Relaxed structures from a DFT study of the reaction O-AlMe(OiPr)* + O → O-AlMe(OCMe2)* + OH (hydrogen abstraction by a radical; following O-H* + AlMe2(OiPr) → O-AlMe(OiPr)* + CH4; the grafted Al is bonded to one O and one OH of the surface) on hydroxylated α-Al2O3(0001), with 15.3 bridging OH per nm²

They can include metastable forms, forms that only their symmetry keeps from distorting, and reference structures, such as a clean host or a free molecule. Many lattices were held, and may come from another functional. Learned potentials proposed many of the starting structures, and made any amorphous part.

A slab (50 Al, 4 C, 30 H and 86 O atoms, net moment 2 μB), relaxed in r2SCAN+rVV10 with the first 35 atoms held:
170
Lattice="12.5758 0 0 -6.2879 10.891 0 0 0 25" pbc="T T F"
Al 0.001 0 6
Al 8.085 1.556 6
Al 3.594 3.112 6
Al -0.897 4.668 6
Al 7.187 6.224 6
Al 2.696 7.78 6
Al -1.796 9.335 6
O 11.002 0.59 6.137
O 1.299 1.069 6.137
O 3.871 1.453 6.137
O 6.511 2.146 6.137
O 9.383 2.625 6.137
O -0.621 3.009 6.137
O 2.019 3.702 6.137
O 4.892 4.181 6.137
O 7.464 4.565 6.137
O -2.472 5.258 6.137
O 0.401 5.737 6.137
O 2.972 6.121 6.137
O 5.612 6.814 6.137
O -4.091 7.293 6.137
O -1.519 7.677 6.137
O 1.121 8.369 6.137
O 3.994 8.848 6.137
O 6.565 9.233 6.137
O -3.37 9.925 6.137
O -0.498 10.404 6.137
O 2.074 10.788 6.137
Al 5.39 1.038 7.002
Al 0.899 2.594 7.002
Al 8.984 4.149 7.002
Al 4.492 5.705 7.002
Al 0.001 7.261 7.002
Al -4.49 8.817 7.002
Al 3.594 10.373 7.002
Al 2.695 0.517 7.277
Al 10.779 2.075 7.279
Al 6.291 3.631 7.279
Al 1.795 5.187 7.275
Al -2.694 6.742 7.278
Al 5.392 8.298 7.28
Al 0.899 9.857 7.279
O 4.279 0.069 8.282
O 6.79 0.562 8.28
O 9.6 0.931 8.277
O -0.214 1.617 8.277
O 2.298 2.11 8.27
O 5.11 2.49 8.279
O 7.869 3.179 8.281
O 10.38 3.669 8.274
O 0.614 4.041 8.272
O 3.376 4.735 8.283
O 5.887 5.226 8.279
O 8.7 5.599 8.276
O -1.117 6.295 8.27
O 1.401 6.789 8.274
O 4.205 7.153 8.281
O 6.971 7.844 8.278
O -3.093 8.34 8.275
O -0.281 8.715 8.281
O 2.477 9.404 8.283
O 4.991 9.891 8.277
O -4.772 10.264 8.275
Al 3.598 3.1 9.142
Al -0.906 4.669 9.149
Al 2.692 7.785 9.148
Al 8.091 1.559 9.155
Al 7.192 6.222 9.15
Al -1.799 9.338 9.153
Al -6.283 10.882 9.15
Al 5.396 1.038 9.614
Al 0.885 2.573 9.596
Al 8.985 4.152 9.616
Al 4.494 5.708 9.602
Al -0.015 7.277 9.599
Al -4.485 8.816 9.61
Al 3.598 10.379 9.61
O 2.209 3.57 10.435
O 0.209 5.641 10.41
O 8.366 0.126 10.462
O 11.194 0.478 10.463
O 1.124 0.956 10.455
O 3.876 1.681 10.464
O 6.695 2.038 10.474
O 9.199 2.519 10.465
O -0.615 3.23 10.453
O 4.692 4.085 10.477
O 7.459 4.791 10.462
O -2.28 5.144 10.462
O 2.954 6.345 10.468
O 5.795 6.705 10.46
O 8.301 7.185 10.464
O -1.525 7.908 10.457
O 1.305 8.249 10.487
O 3.812 8.736 10.46
O 6.571 9.455 10.457
O -3.178 9.815 10.464
O -0.673 10.298 10.47
Al 1.751 5.147 11.237
Al 2.708 0.515 11.391
Al 10.789 2.076 11.406
Al 6.29 3.634 11.397
Al -2.69 6.728 11.4
Al 5.406 8.303 11.385
Al 0.916 9.867 11.388
Al -0.009 0.024 11.716
Al 8.075 1.587 11.727
Al 3.566 3.144 11.714
Al -0.883 4.651 11.736
Al 7.159 6.245 11.715
Al 2.707 7.805 11.724
Al -1.799 9.338 11.718
O -1.316 6.2 12.525
O 6.946 0.448 12.61
O 9.609 1.101 12.578
O -0.406 1.538 12.609
O 2.448 2.018 12.597
O 5.092 2.689 12.581
O 7.657 3.105 12.628
O -2.024 3.537 12.602
O 0.67 4.345 12.581
O 3.108 4.735 12.586
O 6.024 5.121 12.6
H 3.868 5.355 12.613
O 8.679 5.776 12.586
O 4.23 7.307 12.557
O 6.766 7.77 12.62
O -2.941 8.225 12.605
H 7.52 8.386 12.641
O -0.245 8.869 12.59
O 2.291 9.329 12.612
O 5.144 9.779 12.591
H 3.04 9.952 12.646
O -4.758 10.441 12.565
O -2.205 10.866 12.623
H 4.833 0.594 12.651
H 0.329 2.172 12.679
H 8.411 3.722 12.664
O 1.584 6.721 12.746
H 0.723 7.2 12.753
H 7.351 0.18 13.441
H 6.405 4.85 13.44
H 5.505 9.517 13.442
H 9.804 1.381 13.475
H 2.795 1.762 13.455
H 5.273 2.917 13.494
H -1.702 3.307 13.491
H 8.788 6.102 13.481
H -1.029 6.307 13.45
H 4.381 7.541 13.475
H -2.599 8.004 13.475
H -0.132 9.216 13.479
H -4.61 10.702 13.476
Al 1.461 5.207 13.899
O 0.06 6.042 14.766
H 3.119 3.602 15.043
H -2.488 5.382 15.039
O -1.075 2.982 15.273
C 2.47 4.412 15.394
H -0.765 3.871 15.628
H -2.329 7.023 15.713
H 3.13 5.144 15.88
C -0.574 5.795 15.929
C -2.064 5.958 15.869
H 1.834 4.002 16.187
H -2.546 5.642 16.797
H 1.171 5.933 17.171
C 0.117 6.209 17.187
H 0.066 7.305 17.305
H -0.353 5.765 18.069

A slab (50 Al, 4 C, 30 H and 86 O atoms), relaxed in r2SCAN+rVV10 with the first 35 atoms held:
170
Lattice="12.5758 0 0 -6.2879 10.891 0 0 0 25" pbc="T T F"
Al 0.001 0 6
Al 8.085 1.556 6
Al 3.594 3.112 6
Al -0.897 4.668 6
Al 7.187 6.224 6
Al 2.696 7.78 6
Al -1.796 9.335 6
O 11.002 0.59 6.137
O 1.299 1.069 6.137
O 3.871 1.453 6.137
O 6.511 2.146 6.137
O 9.383 2.625 6.137
O -0.621 3.009 6.137
O 2.019 3.702 6.137
O 4.892 4.181 6.137
O 7.464 4.565 6.137
O -2.472 5.258 6.137
O 0.401 5.737 6.137
O 2.972 6.121 6.137
O 5.612 6.814 6.137
O -4.091 7.293 6.137
O -1.519 7.677 6.137
O 1.121 8.369 6.137
O 3.994 8.848 6.137
O 6.565 9.233 6.137
O -3.37 9.925 6.137
O -0.498 10.404 6.137
O 2.074 10.788 6.137
Al 5.39 1.038 7.002
Al 0.899 2.594 7.002
Al 8.984 4.149 7.002
Al 4.492 5.705 7.002
Al 0.001 7.261 7.002
Al -4.49 8.817 7.002
Al 3.594 10.373 7.002
Al 2.695 0.517 7.277
Al 10.779 2.075 7.279
Al 6.291 3.631 7.279
Al 1.796 5.187 7.276
Al -2.694 6.743 7.278
Al 5.391 8.298 7.281
Al 0.899 9.856 7.28
O 4.279 0.068 8.282
O 6.791 0.562 8.28
O 9.601 0.932 8.279
O -0.215 1.615 8.278
O 2.298 2.107 8.267
O 5.111 2.489 8.277
O 7.87 3.179 8.281
O 10.381 3.669 8.273
O 0.614 4.04 8.271
O 3.375 4.735 8.284
O 5.888 5.227 8.277
O 8.701 5.6 8.276
O -1.118 6.294 8.27
O 1.4 6.79 8.276
O 4.203 7.153 8.285
O 6.97 7.845 8.278
O -3.093 8.34 8.275
O -0.28 8.715 8.282
O 2.476 9.405 8.286
O 4.989 9.891 8.28
O -4.772 10.264 8.276
Al 3.598 3.098 9.139
Al -0.905 4.669 9.146
Al 7.191 6.223 9.149
Al 8.092 1.56 9.156
Al 2.691 7.787 9.156
Al -1.799 9.337 9.153
Al 6.292 10.881 9.153
Al 5.398 1.038 9.612
Al 0.885 2.57 9.593
Al 8.986 4.153 9.615
Al 4.489 5.709 9.604
Al -0.014 7.276 9.601
Al -4.487 8.816 9.61
Al 3.597 10.378 9.613
O 2.212 3.56 10.425
O 0.214 5.639 10.407
O 8.368 0.13 10.465
O 11.193 0.478 10.469
O 1.123 0.955 10.457
O 3.878 1.679 10.463
O 6.698 2.04 10.472
O 9.204 2.524 10.47
O -0.615 3.228 10.452
O 4.697 4.082 10.468
O 7.46 4.793 10.46
O -2.28 5.143 10.462
O 2.945 6.347 10.474
O 5.791 6.706 10.46
O 8.3 7.188 10.463
O -1.525 7.908 10.457
O 1.299 8.248 10.498
O 3.805 8.736 10.466
O 6.568 9.455 10.46
O -3.178 9.813 10.466
O -0.673 10.299 10.47
Al 1.759 5.13 11.238
Al 2.709 0.515 11.389
Al 10.794 2.079 11.413
Al 6.291 3.636 11.392
Al -2.688 6.728 11.401
Al 5.396 8.302 11.387
Al 0.915 9.871 11.391
Al -0.01 0.023 11.719
Al 8.076 1.592 11.726
Al 3.57 3.144 11.71
Al -0.876 4.66 11.725
Al 7.156 6.248 11.71
Al 2.689 7.798 11.742
Al -1.8 9.339 11.717
O -1.3 6.213 12.518
O 6.949 0.454 12.613
H 4.836 0.594 12.645
O 9.609 1.111 12.582
O -0.4 1.537 12.62
O 2.456 2.017 12.603
O 5.098 2.686 12.575
O 7.658 3.109 12.628
O -1.997 3.543 12.626
O 0.681 4.337 12.56
O 3.114 4.732 12.551
O 6.024 5.121 12.596
H 3.87 5.352 12.593
O 8.675 5.784 12.586
O 4.221 7.309 12.561
O 6.761 7.769 12.621
O -2.936 8.224 12.613
H 7.512 8.389 12.643
O -0.248 8.881 12.597
O 2.288 9.334 12.617
O 5.143 9.78 12.595
H 3.044 9.948 12.647
O -4.756 10.442 12.568
O -2.205 10.868 12.623
H 0.339 2.17 12.668
H 8.406 3.732 12.67
O 1.554 6.74 12.805
H 0.691 7.218 12.771
H 7.36 0.181 13.439
H 2.839 1.75 13.443
H 6.405 4.853 13.437
H 5.507 9.508 13.442
H 9.779 1.417 13.475
H 5.287 2.91 13.487
H -1.602 3.342 13.49
H -1.069 6.238 13.473
H 8.757 6.151 13.468
H 4.374 7.521 13.483
H -2.558 7.992 13.466
H -0.144 9.238 13.482
H -4.606 10.713 13.475
Al 1.361 5.224 13.923
H -2.675 5.11 14.629
O -0.098 5.869 14.808
H 3.446 4.082 14.99
O -0.785 3.717 15.42
C 2.552 4.583 15.373
H 0.113 3.415 15.604
C -2.322 5.468 15.599
C -0.841 5.135 15.729
H -2.465 6.55 15.681
H 2.9 5.432 15.979
H 2.097 3.895 16.099
H 9.674 4.976 16.382
C -0.345 5.379 17.149
H 0.713 5.128 17.234
H -0.459 6.437 17.393
H -0.916 4.785 17.866

A slab (50 Al, 4 C, 29 H and 85 O atoms, net moment 1 μB), relaxed in r2SCAN+rVV10 with the first 35 atoms held:
168
Lattice="12.5758 0 0 -6.2879 10.891 0 0 0 25" pbc="T T F"
Al 0.001 0 6
Al 8.085 1.556 6
Al 3.594 3.112 6
Al -0.897 4.668 6
Al 7.187 6.224 6
Al 2.696 7.78 6
Al -1.796 9.335 6
O 11.002 0.59 6.137
O 1.299 1.069 6.137
O 3.871 1.453 6.137
O 6.511 2.146 6.137
O 9.383 2.625 6.137
O -0.621 3.009 6.137
O 2.019 3.702 6.137
O 4.892 4.181 6.137
O 7.464 4.565 6.137
O -2.472 5.258 6.137
O 0.401 5.737 6.137
O 2.972 6.121 6.137
O 5.612 6.814 6.137
O -4.091 7.293 6.137
O -1.519 7.677 6.137
O 1.121 8.369 6.137
O 3.994 8.848 6.137
O 6.565 9.233 6.137
O -3.37 9.925 6.137
O -0.498 10.404 6.137
O 2.074 10.788 6.137
Al 5.39 1.038 7.002
Al 0.899 2.594 7.002
Al 8.984 4.149 7.002
Al 4.492 5.705 7.002
Al 0.001 7.261 7.002
Al -4.49 8.817 7.002
Al 3.594 10.373 7.002
Al 2.695 0.517 7.278
Al 10.78 2.075 7.279
Al 6.291 3.631 7.279
Al 1.795 5.187 7.276
Al -2.694 6.743 7.278
Al 5.392 8.298 7.28
Al 0.898 9.856 7.278
O 4.279 0.069 8.28
O 6.789 0.562 8.278
O 9.6 0.933 8.278
O -0.214 1.618 8.278
O 2.298 2.111 8.27
O 5.11 2.489 8.277
O 7.87 3.179 8.281
O 10.381 3.669 8.275
O 0.614 4.042 8.273
O 3.376 4.735 8.282
O 5.887 5.227 8.278
O 8.7 5.599 8.277
O -1.117 6.294 8.271
O 1.399 6.789 8.273
O 4.206 7.154 8.28
O 6.971 7.844 8.279
O -3.093 8.339 8.275
O -0.282 8.715 8.28
O 2.478 9.405 8.282
O 4.991 9.893 8.277
O -4.772 10.265 8.275
Al 3.597 3.103 9.142
Al -0.905 4.67 9.149
Al 2.692 7.785 9.147
Al 8.089 1.559 9.153
Al 7.191 6.222 9.151
Al -1.799 9.338 9.152
Al -6.282 10.882 9.152
Al 5.393 1.038 9.612
Al 0.888 2.576 9.596
Al 8.985 4.154 9.615
Al 4.492 5.709 9.603
Al -0.014 7.277 9.6
Al -4.486 8.814 9.61
Al 3.596 10.379 9.61
O 2.205 3.574 10.437
O 0.212 5.641 10.417
O 8.365 0.129 10.46
O 11.193 0.479 10.466
O 1.121 0.957 10.458
O 3.873 1.681 10.462
O 6.695 2.039 10.471
O 9.201 2.523 10.467
O -0.611 3.231 10.46
O 4.694 4.082 10.47
O 7.457 4.79 10.462
O -2.278 5.141 10.464
O 2.955 6.349 10.463
O 5.795 6.705 10.461
O 8.3 7.183 10.465
O -1.526 7.906 10.457
O 1.305 8.255 10.482
O 3.813 8.74 10.459
O 6.57 9.456 10.458
O -3.179 9.815 10.46
O -0.675 10.298 10.467
Al 1.758 5.153 11.259
Al 2.708 0.514 11.389
Al 10.79 2.076 11.397
Al 6.286 3.634 11.395
Al -2.691 6.727 11.403
Al 5.406 8.302 11.387
Al 0.912 9.868 11.387
Al -0.01 0.025 11.721
Al 8.07 1.588 11.724
Al 3.563 3.144 11.712
Al -0.873 4.664 11.735
Al 7.159 6.244 11.717
Al 2.707 7.811 11.718
Al -1.803 9.336 11.717
O -1.316 6.209 12.53
O 6.941 0.451 12.606
O 9.608 1.103 12.569
O -0.407 1.544 12.622
O 2.443 2.016 12.594
O 5.091 2.686 12.577
O 7.655 3.104 12.627
O -2.014 3.542 12.616
O 0.664 4.358 12.612
O 3.114 4.726 12.573
O 6.019 5.12 12.597
H 3.873 5.341 12.614
O 8.681 5.763 12.58
O 4.226 7.312 12.558
O 6.766 7.768 12.62
O -2.951 8.226 12.599
H 7.525 8.379 12.64
O -0.249 8.872 12.587
O 2.289 9.333 12.609
O 5.146 9.78 12.596
H 3.037 9.956 12.645
O -4.757 10.44 12.562
O -2.209 10.866 12.62
H 4.83 0.593 12.651
H 0.343 2.164 12.668
H 8.398 3.732 12.664
O 1.574 6.728 12.714
H 0.7 7.184 12.701
H 7.322 0.181 13.447
H 6.382 4.856 13.447
H 5.511 9.505 13.442
H 9.776 1.37 13.474
H 2.794 1.76 13.451
H 5.26 2.918 13.491
H -1.611 3.283 13.451
H 8.816 6.039 13.488
H -1.101 6.255 13.484
H 4.368 7.534 13.479
H -2.628 8.019 13.48
H -0.144 9.204 13.482
H -4.585 10.671 13.476
Al 1.418 5.266 13.929
O -0.016 6 14.777
H 2.872 3.622 15.241
H 1.182 8.544 15.189
C 2.603 4.678 15.383
H 3.556 5.225 15.378
H -1.784 8.125 15.412
C -0.061 6.876 15.81
H 2.048 7.25 16.01
C 1.099 7.795 16.003
H -2.147 6.543 16.137
C -1.426 7.366 16.145
H 2.172 4.776 16.384
H 1.016 8.341 16.946
H -1.463 7.851 17.124

A slab (50 Al, 4 C, 29 H and 85 O atoms, net moment 1 μB), relaxed in r2SCAN+rVV10 with the first 35 atoms held:
168
Lattice="12.5758 0 0 -6.2879 10.891 0 0 0 25" pbc="T T F"
Al 0.001 0 6
Al 8.085 1.556 6
Al 3.594 3.112 6
Al -0.897 4.668 6
Al 7.187 6.224 6
Al 2.696 7.78 6
Al -1.796 9.335 6
O 11.002 0.59 6.137
O 1.299 1.069 6.137
O 3.871 1.453 6.137
O 6.511 2.146 6.137
O 9.383 2.625 6.137
O -0.621 3.009 6.137
O 2.019 3.702 6.137
O 4.892 4.181 6.137
O 7.464 4.565 6.137
O -2.472 5.258 6.137
O 0.401 5.737 6.137
O 2.972 6.121 6.137
O 5.612 6.814 6.137
O -4.091 7.293 6.137
O -1.519 7.677 6.137
O 1.121 8.369 6.137
O 3.994 8.848 6.137
O 6.565 9.233 6.137
O -3.37 9.925 6.137
O -0.498 10.404 6.137
O 2.074 10.788 6.137
Al 5.39 1.038 7.002
Al 0.899 2.594 7.002
Al 8.984 4.149 7.002
Al 4.492 5.705 7.002
Al 0.001 7.261 7.002
Al -4.49 8.817 7.002
Al 3.594 10.373 7.002
Al 2.695 0.517 7.278
Al 10.78 2.075 7.279
Al 6.291 3.631 7.279
Al 1.795 5.187 7.275
Al -2.694 6.743 7.279
Al 5.392 8.298 7.28
Al 0.898 9.856 7.279
O 4.279 0.069 8.281
O 6.79 0.562 8.279
O 9.6 0.932 8.278
O -0.214 1.617 8.279
O 2.298 2.11 8.271
O 5.11 2.489 8.278
O 7.87 3.179 8.281
O 10.381 3.669 8.275
O 0.613 4.041 8.273
O 3.376 4.735 8.282
O 5.888 5.227 8.279
O 8.7 5.599 8.277
O -1.117 6.294 8.271
O 1.4 6.788 8.273
O 4.206 7.154 8.28
O 6.972 7.844 8.279
O -3.093 8.339 8.275
O -0.282 8.715 8.28
O 2.478 9.404 8.283
O 4.991 9.893 8.278
O -4.772 10.265 8.275
Al 3.598 3.102 9.142
Al -0.905 4.67 9.15
Al 2.693 7.784 9.147
Al 8.089 1.559 9.153
Al 7.191 6.222 9.152
Al -1.799 9.337 9.153
Al -6.282 10.882 9.152
Al 5.394 1.038 9.612
Al 0.888 2.575 9.596
Al 8.985 4.154 9.615
Al 4.493 5.708 9.603
Al -0.014 7.277 9.6
Al -4.485 8.813 9.611
Al 3.597 10.379 9.609
O 2.206 3.573 10.437
O 0.212 5.64 10.417
O 8.365 0.128 10.46
O 11.193 0.478 10.467
O 1.121 0.957 10.459
O 3.874 1.68 10.463
O 6.694 2.038 10.472
O 9.201 2.522 10.467
O -0.611 3.23 10.459
O 4.694 4.082 10.471
O 7.458 4.789 10.462
O -2.278 5.141 10.465
O 2.956 6.348 10.463
O 5.795 6.704 10.461
O 8.301 7.182 10.466
O -1.525 7.905 10.458
O 1.305 8.254 10.482
O 3.813 8.739 10.46
O 6.57 9.456 10.459
O -3.179 9.814 10.462
O -0.675 10.298 10.468
Al 1.759 5.152 11.258
Al 2.708 0.513 11.389
Al 10.79 2.076 11.397
Al 6.286 3.633 11.396
Al -2.689 6.727 11.405
Al 5.406 8.302 11.386
Al 0.912 9.867 11.387
Al -0.011 0.024 11.72
Al 8.071 1.588 11.723
Al 3.564 3.142 11.712
Al -0.872 4.663 11.735
Al 7.159 6.244 11.718
Al 2.707 7.81 11.719
Al -1.803 9.335 11.718
O -1.314 6.206 12.533
O 6.944 0.45 12.608
O 9.608 1.103 12.57
O -0.407 1.543 12.622
O 2.445 2.015 12.596
O 5.091 2.686 12.579
O 7.655 3.104 12.627
O -2.013 3.541 12.617
O 0.666 4.354 12.609
O 3.115 4.725 12.573
O 6.02 5.12 12.598
H 3.874 5.341 12.614
O 8.682 5.762 12.581
O 4.227 7.311 12.557
O 6.767 7.768 12.621
O -2.95 8.224 12.6
H 7.525 8.379 12.64
O -0.248 8.873 12.588
O 2.29 9.332 12.61
O 5.146 9.779 12.597
H 3.039 9.953 12.645
O -4.758 10.441 12.564
O -2.208 10.865 12.621
H 4.831 0.592 12.651
H 0.344 2.163 12.666
H 8.399 3.732 12.662
O 1.577 6.723 12.715
H 0.702 7.176 12.704
H 7.334 0.179 13.444
H -1.607 3.279 13.449
H 6.387 4.853 13.446
H 5.516 9.502 13.44
H 9.775 1.375 13.473
H 2.801 1.758 13.451
H 5.258 2.923 13.492
H 8.819 6.034 13.489
H -1.09 6.251 13.486
H 4.369 7.536 13.478
H -2.628 8.019 13.482
H -0.147 9.215 13.48
H -4.592 10.683 13.476
Al 1.428 5.253 13.927
O -0.003 5.992 14.776
H 1.264 8.492 15.133
H 2.87 3.597 15.238
H -1.701 8.198 15.337
C 2.607 4.654 15.382
H 3.562 5.197 15.382
C -0.04 6.889 15.791
H 2.073 7.213 16.034
C 1.141 7.784 15.977
H -2.146 6.634 16.062
C -1.395 7.43 16.084
H 2.173 4.752 16.382
H 1.05 8.374 16.893
H -1.44 7.924 17.058

A slab (50 Al, 4 C, 29 H and 85 O atoms, net moment 1 μB), relaxed in r2SCAN+rVV10 with the first 35 atoms held:
168
Lattice="12.5758 0 0 -6.2879 10.891 0 0 0 25" pbc="T T F"
Al 0.001 0 6
Al 8.085 1.556 6
Al 3.594 3.112 6
Al -0.897 4.668 6
Al 7.187 6.224 6
Al 2.696 7.78 6
Al -1.796 9.335 6
O 11.002 0.59 6.137
O 1.299 1.069 6.137
O 3.871 1.453 6.137
O 6.511 2.146 6.137
O 9.383 2.625 6.137
O -0.621 3.009 6.137
O 2.019 3.702 6.137
O 4.892 4.181 6.137
O 7.464 4.565 6.137
O -2.472 5.258 6.137
O 0.401 5.737 6.137
O 2.972 6.121 6.137
O 5.612 6.814 6.137
O -4.091 7.293 6.137
O -1.519 7.677 6.137
O 1.121 8.369 6.137
O 3.994 8.848 6.137
O 6.565 9.233 6.137
O -3.37 9.925 6.137
O -0.498 10.404 6.137
O 2.074 10.788 6.137
Al 5.39 1.038 7.002
Al 0.899 2.594 7.002
Al 8.984 4.149 7.002
Al 4.492 5.705 7.002
Al 0.001 7.261 7.002
Al -4.49 8.817 7.002
Al 3.594 10.373 7.002
Al 2.695 0.517 7.277
Al 10.78 2.075 7.279
Al 6.291 3.631 7.279
Al 1.795 5.187 7.275
Al -2.694 6.743 7.278
Al 5.392 8.298 7.28
Al 0.899 9.856 7.279
O 4.279 0.069 8.28
O 6.79 0.562 8.279
O 9.601 0.932 8.278
O -0.214 1.617 8.278
O 2.298 2.11 8.27
O 5.11 2.489 8.278
O 7.87 3.179 8.281
O 10.381 3.669 8.274
O 0.614 4.041 8.272
O 3.376 4.735 8.282
O 5.888 5.226 8.278
O 8.7 5.599 8.277
O -1.117 6.294 8.271
O 1.4 6.789 8.274
O 4.205 7.154 8.281
O 6.971 7.844 8.279
O -3.093 8.339 8.275
O -0.282 8.715 8.28
O 2.478 9.405 8.283
O 4.99 9.892 8.278
O -4.772 10.265 8.275
Al 3.598 3.102 9.141
Al -0.905 4.669 9.147
Al 2.692 7.785 9.149
Al 8.09 1.559 9.153
Al 7.19 6.222 9.152
Al -1.799 9.337 9.152
Al -6.282 10.881 9.152
Al 5.394 1.038 9.612
Al 0.888 2.574 9.595
Al 8.985 4.154 9.615
Al 4.492 5.708 9.604
Al -0.014 7.277 9.6
Al -4.486 8.814 9.611
Al 3.597 10.379 9.61
O 2.207 3.569 10.434
O 0.213 5.64 10.415
O 8.366 0.129 10.461
O 11.193 0.479 10.467
O 1.121 0.956 10.459
O 3.874 1.68 10.462
O 6.695 2.039 10.471
O 9.202 2.524 10.468
O -0.611 3.23 10.457
O 4.694 4.082 10.47
O 7.459 4.79 10.463
O -2.278 5.141 10.462
O 2.953 6.348 10.466
O 5.794 6.704 10.461
O 8.301 7.183 10.467
O -1.525 7.906 10.457
O 1.304 8.254 10.484
O 3.811 8.739 10.462
O 6.569 9.455 10.459
O -3.179 9.814 10.462
O -0.675 10.299 10.467
Al 1.76 5.146 11.255
Al 2.708 0.514 11.389
Al 10.791 2.077 11.398
Al 6.287 3.634 11.396
Al -2.69 6.726 11.402
Al 5.402 8.301 11.387
Al 0.913 9.869 11.386
Al -0.012 0.023 11.72
Al 8.072 1.589 11.723
Al 3.565 3.142 11.712
Al -0.87 4.664 11.73
Al 7.16 6.244 11.718
Al 2.701 7.808 11.725
Al -1.802 9.337 11.717
O -1.306 6.213 12.524
O 6.945 0.452 12.608
O 9.609 1.107 12.571
O -0.406 1.544 12.621
O 2.445 2.015 12.596
O 5.092 2.686 12.579
O 7.656 3.105 12.627
O -2.008 3.546 12.618
O 0.672 4.352 12.6
O 3.115 4.723 12.57
O 6.022 5.12 12.598
H 3.873 5.34 12.614
O 8.684 5.766 12.583
O 4.223 7.31 12.558
O 6.764 7.768 12.621
O -2.946 8.225 12.603
H 7.52 8.382 12.641
O -0.247 8.877 12.583
O 2.288 9.334 12.612
O 5.144 9.779 12.597
H 3.04 9.953 12.645
O -4.758 10.439 12.562
O -2.208 10.866 12.621
H 4.83 0.594 12.651
H 0.346 2.162 12.665
H 8.399 3.734 12.664
O 1.561 6.733 12.731
H 0.684 7.186 12.702
H 7.338 0.179 13.443
H 6.388 4.854 13.446
H 5.512 9.501 13.44
H 9.775 1.384 13.473
H 2.803 1.755 13.45
H 5.261 2.925 13.491
H -1.6 3.289 13.451
H 8.812 6.046 13.491
H -1.136 6.209 13.488
H 4.371 7.523 13.48
H -2.611 8.014 13.478
H -0.134 9.215 13.475
H -4.591 10.675 13.475
Al 1.408 5.264 13.926
O -0.079 5.875 14.777
H 2.967 3.759 15.301
H 3.554 5.404 15.345
C 2.635 4.802 15.39
H 0.493 8.588 15.452
H -2.21 7.395 15.765
C -0.21 6.596 15.914
H 1.762 7.446 15.901
C 0.729 7.733 16.12
H 2.208 4.928 16.39
H -2.108 5.74 16.39
C -1.608 6.712 16.406
H 0.683 8.111 17.145
H -1.655 7.118 17.419
